DFT results

## Rb2MgGeTe4 in I-42m
r²SCAN+rVV10 shifted to the HSE06 gap results
calculated E_onset − E_g: 0.73 eV
photon energy at which the direct absorption coefficient reaches 10 μm⁻¹: 2.58 eV
direct absorption coefficient at 589 nm: 0.42 per μm
theoretical maximum power conversion efficiency of a 0.5 μm thick solar cell from direct absorption: 12.3 %

## orthorhombic BaRhNp2S4 in Cmcm
DFT-r2SCAN results
V/N: 23.7 Å3/atom

## rhombohedral Ti3Co4In in R-3m
DFT-r2SCAN results
elastic stiffness constant C11: 298 GPa
elastic stiffness constant C12: 95.6 GPa
elastic stiffness constant C13: 92.9 GPa
elastic stiffness constant C33: 287 GPa
elastic stiffness constant C44: 91.1 GPa
elastic stiffness constant C14: -9.6 GPa

## cubic VMo2Cr in Fm-3m
DFT-r2SCAN results
shortest Mo–Cr bond length: 2.62 Å
shortest V–Mo bond length: 2.62 Å

## monoclinic Pd3Pt2In in P21/m
DFT-r2SCAN results
perceptual lightness L*: 84
color coordinate a*: 0.00
CIE 1976 b* coordinate: 5
CIELAB chroma C*: 5

## tetragonal Hf2Zn2In in P4/mbm
DFT-r2SCAN results
shortest Zn–Zn distance: 2.42 Å
shortest Zn–In bond length: 2.64 Å
shortest Hf–Zn bond length: 2.84 Å

## monoclinic Swarts reagent in C2/m
r²SCAN+rVV10 shifted to the HSE06 gap results
principal index of refraction at λ = 589 nm with vibration direction 11° from c: 1.64
principal refractive index at 589 nm (12° from a): 1.72
b-axis refractive index at 589 nm: 1.76
expt.: SbF3 (Ama2): refractive index 1.62 (at 589 nm, middle principal value)

## tetragonal Nb6MnRu in I4/mmm
DFT-r2SCAN results
total magnetic moment per atom: 0.00 μB per atom